DFT results

Calculations on Ba3Mg2Cu2As4 (P-3m1) with PET-OMat-S+D3(BJ) (machine-learned potential) yield a lowest optical phonon at the zone centre (negative if imaginary) of 47.61 cm⁻¹.